Calculated properties

[DFT (r2SCAN)] Mn2Ni5Ge (P4/mmm): mean ε2 of the transitions between bands from 800 to 2500 nm = 37.8, mean absorption of a small sphere in water from 700 to 1350 nm = 5.1 μm² per μm³, mean absorption of a small sphere in water from 400 to 700 nm = 15.7 μm² per μm³
[DFT (r2SCAN)] Ta4CN3 (Pm-3m): mean ε2 of the transitions between bands from 800 to 2500 nm = 35.9, mean absorption of a small sphere in water from 700 to 1350 nm = 0.8 μm² per μm³, mean absorption of a small sphere in water from 400 to 700 nm = 15.8 μm² per μm³
[DFT (r2SCAN)] Ru3IrO8 (Immm): mean ε2 of the transitions between bands from 800 to 2500 nm = 22.6, mean absorption of a small sphere in water from 700 to 1350 nm = 9.1 μm² per μm³, mean absorption of a small sphere in water from 400 to 700 nm = 20.3 μm² per μm³
[DFT (r2SCAN)] Ta3Al (Pm-3n): mean ε2 of the transitions between bands from 800 to 2500 nm = 34.1, mean absorption of a small sphere in water from 700 to 1350 nm = 5.0 μm² per μm³, mean absorption of a small sphere in water from 400 to 700 nm = 12.6 μm² per μm³
[DFT (r2SCAN)] HfTe5 (Cmcm), wavelength: 633, thickness: 10: mean ε2 of the transitions between bands from 800 to 2500 nm = 30.4
[DFT (r2SCAN)] hexagonal YSi2: mean ε2 of the transitions between bands from 800 to 2500 nm = 33.0, mean absorption of a small sphere in water from 700 to 1350 nm = 3.8 μm² per μm³, mean absorption of a small sphere in water from 400 to 700 nm = 13.4 μm² per μm³
[DFT (r2SCAN)] LiMgIn (P63/mmc): mean ε2 of the transitions between bands from 800 to 2500 nm = 50.1, mean absorption of a small sphere in water from 700 to 1350 nm = 2.36 μm² per μm³, mean absorption of a small sphere in water from 400 to 700 nm = 13.8 μm² per μm³
[DFT (r2SCAN)] La4Sn2O (I4/mmm): mean ε2 of the transitions between bands from 800 to 2500 nm = 20.2, mean absorption of a small sphere in water from 700 to 1350 nm = 6.6 μm² per μm³, mean absorption of a small sphere in water from 400 to 700 nm = 17.2 μm² per μm³
[DFT (r2SCAN)] Ca4Au5Ge3 (Cm): mean ε2 of the transitions between bands from 800 to 2500 nm = 30.1, mean absorption of a small sphere in water from 700 to 1350 nm = 4.7 μm² per μm³, mean absorption of a small sphere in water from 400 to 700 nm = 17.7 μm² per μm³
[DFT (r2SCAN)] ScReSi (Pnma): mean ε2 of the transitions between bands from 800 to 2500 nm = 26.1, mean absorption of a small sphere in water from 700 to 1350 nm = 4.3 μm² per μm³, mean absorption of a small sphere in water from 400 to 700 nm = 10.5 μm² per μm³
[DFT (r2SCAN)] HfNi2B2 (I4/mmm): mean ε2 of the transitions between bands from 800 to 2500 nm = 45.0, mean absorption of a small sphere in water from 700 to 1350 nm = 3.9 μm² per μm³, mean absorption of a small sphere in water from 400 to 700 nm = 20.7 μm² per μm³
[r2SCAN+rVV10] Ta2Te (P4/nmm): mean ε2 of the transitions between bands from 800 to 2500 nm = 30.0, mean absorption of a small sphere in water from 700 to 1350 nm = 4.6 μm² per μm³, mean absorption of a small sphere in water from 400 to 700 nm = 11.7 μm² per μm³
[DFT (r2SCAN)] Sc4BSe3 (R-3m): mean ε2 of the transitions between bands from 800 to 2500 nm = 22.8, mean absorption of a small sphere in water from 700 to 1350 nm = 9.5 μm² per μm³, mean absorption of a small sphere in water from 400 to 700 nm = 24.7 μm² per μm³
[DFT (r2SCAN)] YCuSb2 (P4/nmm): mean ε2 of the transitions between bands from 800 to 2500 nm = 17.1, mean absorption of a small sphere in water from 700 to 1350 nm = 6.0 μm² per μm³, mean absorption of a small sphere in water from 400 to 700 nm = 13.0 μm² per μm³
[DFT (r2SCAN)] Sr3Rh2O7 (I4/mmm): mean ε2 of the transitions between bands from 800 to 2500 nm = 1.2, mean absorption of a small sphere in water from 700 to 1350 nm = 14.9 μm² per μm³, mean absorption of a small sphere in water from 400 to 700 nm = 18.9 μm² per μm³
[DFT (r2SCAN)] Zr4SiC3 (P63/mmc): mean ε2 of the transitions between bands from 800 to 2500 nm = 22.3, mean absorption of a small sphere in water from 700 to 1350 nm = 5.31 μm² per μm³, mean absorption of a small sphere in water from 400 to 700 nm = 16.1 μm² per μm³